DFT results

Task: estimate the LDA on r2SCAN+rVV10 geometries result for a free-standing (001) slab of polar orthorhombic (Pca21) ZrO2 with 6 cation layers (polar axis c, with 1 × (3 O replaced by 2 N) on each face per 27 Å² cell, faces named by its polarization as cut) (remark: not checked against measurements; the film left that phase as it relaxed, and what it became depends on the search; rough, as the bare film leaves this phase).
Answer: energy to replace 3 O of the bare film with 2 N, using NH3 and producing H2O (negative if favored) 4.927 eV